r2SCAN+D4 run on emplectite (CuBiS2) finished: calculated energy band gap = 0.75 eV [observed: band gap = 1.65 eV]
HSE run on Cs2PbBi2Te5 (space group R-3m) finished: calculated energy band gap = 1.05 eV